DFT results

Compound	Symmetry	Case	Theory	Remark	Result
amorphous SiO2 with 4.1 OH per nm²	-	reaction O-H* + HfCp(NMe2)3 → O-Hf(C5H5)(NMe2)2* + HNMe2 (HfCp(NMe2)3 = (cyclopentadienyl)tris(dimethylamido)hafnium) at a full inhibitor layer of bis(dimethylamino)dimethylsilane (bound by SiMe2(NMe2)2 + H* → SiC4H12N* + C2H7N; 2.1 per nm²), less one molecule per cell,, 1.45 nm² cell, gas at 10 Pa	transition-state theory on ωB97M-V//r²SCAN+rVV10	not checked against measurements; one patch of a glass that a learned potential made; the reference layer relaxed to a lower form; the slab has a lower form; with estimated vibrations	log10(r$_{net}$ / s⁻¹) per site at 150 °C, competing reactions neglected 4.1; log10(r$_{net}$ / s⁻¹) per site at 250 °C, competing reactions neglected 4.0; log10(r$_{net}$ / s⁻¹) per site at 350 °C, competing reactions neglected 3.3
polar orthorhombic (Pca21) HfO2	-	(011) film at +3% biaxial strain, uniform polarization reversal with the polar and spacer layers swapping roles	r²SCAN+rVV10	-	cell volume per cation at the saddle point 35.16 Å3; theoretical bandgap energy (at the transition state) 5.6 eV
InGaZnO4	P2/m	N on O's site next to Zn on Ga's site, Ga and Zn ordered in rows, charge +1, spin 1/2, on the O site with 2 Ga and 2 Zn at a mean 1.99 Å, about Cs symmetry	PBEsol on HSE06 geometries	this charge is never the stable one	spin population summed over all Ga atoms 0.00 electrons; spin population summed over all In atoms 0.00 electrons; spin population summed over all N atoms 0.47 electrons; spin population summed over all O atoms 0.44 electrons; spin population summed over all Zn atoms 0.08 electrons
bare Ru(0001)	-	ordered monolayer of the thiol C8H18S (R-SH → RS* + ½ H2, R = octyl)	BEEF-vdW on rev-vdW-DF2 geometries	this kind of calculation missed its lab check	molecular areal density of lowest energy per molecule (candidates 3.97, 4.54 and 5.29) 3.97 molecules/nm²
wurtzite AlN alloyed with Zn and Zr at 8.33% and 8.33% of the cation sites, respectively	-	(0001) thin film under -2% biaxial strain, one quasirandom Al$_{40}$Zn$_{4}$Zr$_{4}$N$_{48}$ supercell	r²SCAN	not checked against measurements	ε$_{⊥}$^S (static, E ⊥ c) 8.62; static dielectric tensor component ε$_{33}$ at fixed strain 11.20
a-Si$_{3}$N$_{4}$ with 4.3 NH$_{2}$/nm² and 4.3 NH/nm²	-	reaction N-H* + Ru(tmm)(CO)3 → N-Ru(CO)3(tmm·H)* (Ru(tmm)(CO)3 = tricarbonyl(trimethylenemethane)ruthenium) at a full inhibitor layer of trichloro(propyl)silane (bound by Si(nPr)Cl3 + H* → SiC3H7Cl2* + HCl; 2.6 per nm²), less one molecule per cell,, surface cell area 1.16 nm²	HSE06-D3(BJ)//r²SCAN+rVV10	not checked against measurements; its edge-sharing tetrahedra may be unusually reactive; one patch of a glass that a learned potential made; the slab has a lower form	energy of the adsorbed products relative to the separated reactants 0.77 eV
gaseous Mo(CO)3(PF3)⁺	-	doublet, cation of: tricarbonyl(trifluorophosphine)molybdenum	ωB97X-D3(BJ)	-	widest angle at molybdenum between Mo–C and Mo–P bonds 95 deg
CaPtSi	P21/c	r2SCAN structure, axes b < a < c	PBEsol + Boltzmann transport with a constant mean free path	the same calculation in r2SCAN missed its lab check	Hall carrier density at 295 K from the absolute value of the average Hall coefficient 2.70 ×10²² cm⁻³; Hall mobility per nanometre of carrier mean free path (T = 295 K) 0.670 cm² V⁻¹ s⁻¹